Computed values

Within PET-OMat-S (machine-learned potential), FeNi7B4 in Cmm2 is found to have a volume of 8.8 Å³/atom.

SnPb2STe2 in Imm2 was studied in r²SCAN, where its ρ equals 7.216 g/cm^3, its average nearest-neighbour interatomic distance equals 3.040 Å, its lattice parameter a equals 4.435 Å, its lattice parameter b equals 6.317 Å, its c lattice constant equals 13.48 Å and its mean Pb-site bond distance (CN = 6) equals 3.194 Å.

TaSn in P6_3/mmc was studied in LDA, where its D(E) averaged from about 0.2 eV below to about 0.2 eV above E_F equals 1.151 states/eV per atom.

Within HSE06, YBr3 in Pmmn (remark: doubtful) is found to have a harmonic mean of the directional hole effective masses of 2.580 mₑ.